First-principles data

tetragonal La3Cu [P4/mmm], (1 1 0) face, t_film = 12.8 Å
functional: optB88-vdW
mean density of states in a window of roughly ±0.2 eV centred on EF: 1.391 states/eV per atom

TiV2, (110) film, about 9 Å thick, with Hf for the outermost Ti
functional: hybrid DFT (HSE06)
work function: 4.6 eV

NbAu2 [P6/mmm], Li substituting for Nb, 1 in 9
functional: HSE12s
mean density of states in a window of roughly ±0.4 eV centred on EF: 0.324 states/eV per atom

PtPd2Te3Se3, neutral missing Se atom in a sheet, 36 atoms per supercell
functional: hybrid DFT (HSE06)
theoretical width of the largest electronic gap close to EF: 0.461 eV
theoretical E_gap (HOMO-LUMO): 0.461 eV

monoclinic CuMn2Sn2 [P2/c]
functional: DFT-LDA
mean density of states in a window of roughly ±0.4 eV centred on EF: 0.662 states/eV per atom
spin polarization near the Fermi level: -25.23 %
largest local magnetic moment (spin contribution): 3.275 μB

triclinic In5As3PSb [P1]
functional: GFN1-xTB (tight binding)
B0: 53 GPa

orthorhombic ZrPdSi [Pnma], Ti substitutional on Zr, site fraction 1/8
functional: r2SCAN-L
substitutional energy: 0.7 eV

hexagonal GdRu3B2 [P6/mmm]
functional: DFT (PBEsol)
unit cell dimension a: 5.469 Å
unit-cell edge length c: 2.991 Å
lab value: a = 5.508, c = 3.018 Å (hexagonal CeCo3B2 type)

cubic PdCu4Sb [F-43m], neutral interstitial N atom, 24 atoms per supercell, pure elements as reference
functional: DFT (r2SCAN)
defect formation energy: 1.9 eV

SrLa3Rh8 [R3m], neutral La vacancy (next to 1 La, 12 Rh and 3 Sr), 36-atom cell
functional: DFT (PBEsol)
mean density of states in a window of roughly ±0.4 eV centred on EF: 0.918 states/eV per atom

monoclinic Lu4Al3GaC4 [Cm]
functional: PET-MAD-S 1.6 (machine-learned potential)
formation energy from the elements: -0.6 eV per atom

cubic aluminum vanadate [F-43m], Pb substitutional on Al, site fraction 1/8
functional: DFT (PBEsol)
substitutional energy: 6.1 eV

TaAlSi, (0001)-oriented film, thickness ~11 Å, Ga replacing the outermost Al atoms
functional: hybrid DFT (HSE06)
theoretical bandgap: 0.0 eV

monoclinic K2Cd2STeSe [Cm]
functional: SevenNet-l3i5 (machine-learned potential)
cell volume per atom: 33 Å^3/atom

monoclinic ScBiS3 [P21/m], (1 0 0) face, t_film = 18.3 Å
functional: DFT (PBEsol)
IP: 6.6 eV

tetragonal Mg8LaZn4 [I4/mmm], neutral missing Mg atom (12-fold site), 52 atoms per supercell, pure elements as reference
functional: r2SCAN+SOC
remark: doubtful: it includes the strain energy of another functional's geometry
defect formation energy: 1.4 eV

rhombohedral Sc3IrO6 [R-3], Ca substitutional on Sc, site fraction 1/12
functional: DFT (r2SCAN)
unit cell dimension a: 8.893 Å
unit-cell edge length c: 10.41 Å
average distance from the dopant site to its 6 nearest neighbors: 2.291 Å
relative change in volume per atom: 1.190 %

orthorhombic GdLuO3 [Pnma], (0 0 1) face, t_film = 11.2 Å
functional: HISS
IP: 6.4 eV

orthorhombic AuCu2Zn [Pmmm]
functional: WC
mean density of states in a window of roughly ±0.4 eV centred on EF: 0.289 states/eV per atom

FeCo3Ga2 [P4/mmm], (101) surface, 10.8 Å film
functional: hybrid DFT (HSE06)
net magnetization: 1.3 μ_B/atom

orthorhombic Ba2Ga3Sn [Pmm2], Sb substitutional on Sn, site fraction 1/4
functional: DFT (PBEsol)
mean density of states in a window of roughly ±0.4 eV centred on EF: 0.499 states/eV per atom

monoclinic ZrTiC [C2/m], (0 0 1) face, t_film = 10.8 Å
functional: DFT (r2SCAN)
work function: 3.2 eV

tetragonal K2CdTiO4 [I-4], Hf substitutional on Ti, site fraction 1/4
functional: RS-DDH
theoretical width of the largest electronic gap close to EF: 5.480 eV
theoretical E_gap (HOMO-LUMO): 5.480 eV

NiAu5, (100) film, about 13 Å thick ({100} on the underlying tetragonal axes)
functional: hybrid DFT (HSE06)
theoretical bandgap: 0.0 eV

tetragonal TiW2 [I4/mmm], (0 0 1) face, t_film = 14.2 Å
functional: r2SCAN+SOC
mean density of states in a window of roughly ±0.2 eV centred on EF: 1.130 states/eV per atom

cubic YbPb3 [Pm-3m]
functional: DFT (r2SCAN)
remark: doubtful
mean density of states in a window of roughly ±0.2 eV centred on EF: 0.419 states/eV per atom
mean Fermi velocity ⟨vF⟩: 4.778 10⁵ m/s

β-lead(II) oxide, Re substitutional on Pb, site fraction 1/16
functional: r2SCAN+rVV10
total magnetic moment per cell: 1 μB
largest local magnetic moment (spin contribution): 0.067 μB

BaCoS2O8 [R-3], neutral Co vacancy, 48-atom cell
functional: hybrid DFT (HSE06)
remark: doubtful
theoretical width of the largest electronic gap close to EF: 2.053 eV

rhombohedral FeCuSbAsO6 [R3]
functional: DFT (r2SCAN)
largest local magnetic moment (spin contribution): 1.996 μB

tetragonal SnHg3Se4 [I-42m], (1 0 0) face, t_film = 15.7 Å
functional: WC
IP: 4.5 eV

cubic MgScPtCu [F-43m], neutral Pt antisite on the Mg site, 32 atoms per supercell, pure elements as reference
functional: hybrid DFT (HSE06)
remark: doubtful: it includes the strain energy of another functional's geometry
defect formation energy: -0.2 eV

triclinic MgCdHg2Se4 [P-1]
functional: DFT (r2SCAN)
harmonic mean of the directional hole effective masses: 0.649 m₀